1. slab model of the monoclinic Hf₀.₅Zr₀.₅O₂ (1̄11) surface (P21/c, free-standing, 6 cation layers), Hf and Zr in alternate planes, bare, doped with 1 La for Hf and 1 interstitial H per 44 Å² cell, dopants in the second cation layer: r²SCAN+rVV10 (remark: not checked against measurements) effective coordination number averaged over La sites 6.6, average bond length d_avg at the La site 2.363 Å, mean La Bader charge 2.14 e, shortest La–H distance 3.82 Å, average change in bond vectors far from the dopants 0.02 Å
2. substrate-free HfO₂ film 6 cation layers thick, cut parallel to the (101) plane of the tetragonal P42/nmc crystal, indices based on a 3.6 × 3.6 × 5.2 Å unit cell, no adsorbates, 2 La_Hf + 1 V_O per 45 Å² cell, dopants at the slab center: r²SCAN+rVV10 (remark: not checked against measurements; includes the doped film's leaving its phase) effective coordination number averaged over La sites 7.75, average bond length d_avg at the La site 2.447 Å, mean La Bader charge 2.16 e, shortest La–La distance 3.67 Å, min. V_O–La spacing 4.03 Å, average change in bond vectors far from the dopants 0.51 Å